Computed values

PBEsol run on InGaSSe, magnesium on the gallium site (Mg_{Ga}) in a sheet, 1-in-9 replacement finished: ionization potential = 5.84 eV